Within r2SCAN+rVV10, Si(OH)(OtBu)3 adsorbed on hydroxylated α-Al2O3(0001), with 15.3 bridging OH per nm² (coverage 0.73 per nm², intact) (remark: not checked against measurements) is found to have an adsorption energy (negative if bound) of -1.54 eV.

H2S adsorbed on fluorinated monoclinic HfO2(001) with 7.6 bridging F per nm² (non-dissociative adsorption, θ = 0.95 nm⁻²) was studied in RPA@PBEsol//r2SCAN+rVV10 (remark: not checked against measurements; one of several forms of this termination; the surface is metastable, as it has a lower form), where its adsorption energy (negative if bound) equals -0.80 eV.

Within rev-vdW-DF2//r2SCAN+rVV10, atomic O adsorbed on bare Ge(111), with adatoms and rest atoms (2×2) (coverage 0.60 per nm²) (remark: the same calculation in r2SCAN+rVV10 missed its lab check) is found to have an adsorption energy (negative if bound) of -5.61 eV and an Ead referenced to 0.5 O2 of -2.53 eV.

W(NtBu)2(NMe2)2 adsorbed on hydroxylated anatase TiO2(001), with 4.7 terminal OH per nm² (coverage 0.39 per nm², intact) was studied in RPBE-D3//r2SCAN+rVV10 (remark: not checked against measurements; the real surface's reconstruction is left out), where its adsorption energy (negative if bound) equals -1.32 eV.

Within HSE06-D3//r2SCAN+rVV10, aniline adsorbed on α-cristobalite SiO2(101) with 4.9 single silanols per nm² (non-dissociative adsorption, θ = 0.61 nm⁻²) (remark: the same calculation in r2SCAN+rVV10 missed its lab check) is found to have an adsorption energy (negative if bound) of -0.91 eV.

Within vdW-DF2, SiHMe3 adsorbed on Mo(110), with half a layer of O in threefold hollows (2×1) (non-dissociative adsorption, θ = 0.89 nm⁻²) (remark: not checked against measurements; at best metastable, as a reacted form is lower in r2SCAN+rVV10) is found to have an adsorption energy (negative if bound) of -0.65 eV.

atomic Br adsorbed on N-terminated ε-TaN(10-11) was studied in optB88-vdW//rev-vdW-DF2 (remark: the same calculation in rev-vdW-DF2 missed its lab check), where its adsorption energy E_ads (negative = bound) equals -4.32 eV and its ΔE_form (ref. HBr(g) and H2(g)) equals -2.69 eV.

the MoO2Cl2 adsorption complex on an isolated two-dimensional WS2 single layer (non-dissociative adsorption, θ = 0.72 nm⁻²) was studied in ωB97M-V//r2SCAN+rVV10 (remark: not checked against measurements), where its adsorption energy (negative if bound) equals -0.49 eV.

Within r2SCAN+rVV10//rev-vdW-DF2, AlBr3 adsorbed on Al-terminated γ-TiAl(110) (remark: the same calculation in rev-vdW-DF2 missed its lab check; the slab's lower magnetic state isn't used) is found to have an adsorption energy E_ads (negative = bound) of -2.23 eV and a formation energy w.r.t. Al(s) + HBr(g) + H2(g) of -5.35 eV.

MoF6 adsorbate on dimerized Si0.5Ge0.5(100), 2×1 reconstruction, every dimer atom carrying exactly one H (non-dissociative adsorption, θ = 0.82 nm⁻²) was studied in r2SCAN+rVV10 (remark: not checked against measurements; the gap nearly closes, so it's sensitive to the cell and method; one random arrangement of the alloy; at best metastable, as a reacted form is lower in r2SCAN+rVV10), where its adsorption energy (negative if bound) equals -0.61 eV.

SiH2I2 adsorbed on the clean, buckled-dimer Si(100)-p(2×2) surface (non-dissociative adsorption, θ = 0.85 nm⁻²) was studied in ωB97M-V//r2SCAN+rVV10 (remark: the same calculation in r2SCAN+rVV10 missed its lab check; at best metastable, as a reacted form is lower in r2SCAN+rVV10), where its adsorption energy (negative if bound) equals -0.93 eV.

Within rev-vdW-DF2, Cl* on Si-terminated HfSi(210) (lattice constants b < c < a) (remark: this method missed its lab check) is found to have an adsorption energy E_ads (negative = bound) of -4.04 eV and a ΔE_form (ref. HCl(g) and H2(g)) of -1.76 eV.

HNEtMe adsorbed on Ru(0001), with a quarter layer of O in hcp hollows (2×2) (non-dissociative adsorption, θ = 0.99 nm⁻²) was studied in rev-vdW-DF2 (remark: not checked against measurements), where its adsorption energy (negative if bound) equals -1.48 eV.

the N2O adsorption complex on an isolated two-dimensional MoS2 single layer (non-dissociative adsorption, θ = 0.72 nm⁻²) was studied in rev-vdW-DF2//r2SCAN+rVV10 (remark: not checked against measurements), where its adsorption energy (negative if bound) equals -0.16 eV.

Within r2SCAN+rVV10//rev-vdW-DF2, Al(C2H5)Cl2 adsorbed on the (110) facet of Al3Ta with Al as the terminating layer (remark: the same calculation in rev-vdW-DF2 missed its lab check) is found to have an adsorption energy E_ads (negative = bound) of -2.20 eV and a formation energy w.r.t. Al(s) + CH4(g) + HCl(g) + H2(g) of -2.87 eV.

Within RPBE-D3//r2SCAN+rVV10, ZnEt2 adsorbed on bare GaAs(110) (non-dissociative adsorption, θ = 0.74 nm⁻²) (remark: the same calculation in r2SCAN+rVV10 missed its lab check; at best metastable, as a reacted form is lower in r2SCAN+rVV10) is found to have an adsorption energy (negative if bound) of -0.74 eV.

atomic Cl adsorbed on AlN(0001), with three F for every four top Al atoms (coverage of 1.00 nm⁻²) was studied in ωB97M-V//r2SCAN+rVV10 (remark: not checked against measurements; the slab has an unscreened polarization field; a bond of the surface opens), where its adsorption energy (negative if bound) equals -1.44 eV and its Ead referenced to 0.5 Cl2 equals -0.19 eV.

HfCl4/F-terminated TiN(111), the F filling every site of the would-be next N layer (non-dissociative adsorption, θ = 1.08 nm⁻²) was studied in r2SCAN+rVV10 (remark: not checked against measurements; an idealized termination; at best metastable, as a reacted form is lower in r2SCAN+rVV10), where its adsorption energy (negative if bound) equals -0.44 eV.

Within r2SCAN+rVV10, O2 on a GaN(0001) slab with OH on three out of four top Ga atoms and H2O on the others (non-dissociative adsorption, θ = 0.95 nm⁻²) (remark: not checked against measurements; the slab has an unscreened polarization field; the surface is metastable, as it has a lower form) is found to have an adsorption energy (negative if bound) of -0.13 eV.

SiI3CH3(ads) on TiSi2(021) (C49 structure, Si termination, a < c < b) was studied in r2SCAN+rVV10//rev-vdW-DF2 (remark: the same calculation in rev-vdW-DF2 missed its lab check), where its adsorption energy E_ads (negative = bound) equals -0.53 eV and its E_form using CH4, SiH4, HI and H2 gases as references equals -2.56 eV.

Within RPA@PBEsol//r2SCAN+rVV10, HBr on clean W(110) (non-dissociative adsorption, θ = 0.88 nm⁻²) (remark: not checked against measurements; at best metastable, as a reacted form is lower in r2SCAN+rVV10) is found to have an adsorption energy (negative if bound) of -0.27 eV.

Within r2SCAN+rVV10, HCl/hexagonal La2O3(0001) (clean) (non-dissociative adsorption, θ = 0.83 nm⁻²) (remark: not checked against measurements; at best metastable, as a reacted form is lower in r2SCAN+rVV10) is found to have an adsorption energy (negative if bound) of -0.27 eV.

Within rev-vdW-DF2//r2SCAN+rVV10, MeCHO adsorbed on bare α-MoO3(010) (non-dissociative adsorption, θ = 0.77 nm⁻²) (remark: at best metastable, as a reacted form is lower in r2SCAN+rVV10) is found to have an adsorption energy (negative if bound) of -0.35 eV.

BuOH adsorbed on β-Si3N4(0001) with 6.0 F and 6.0 NH per nm² (non-dissociative adsorption, θ = 0.67 nm⁻²) was studied in rev-vdW-DF2//r2SCAN+rVV10 (remark: not checked against measurements), where its adsorption energy (negative if bound) equals -0.57 eV.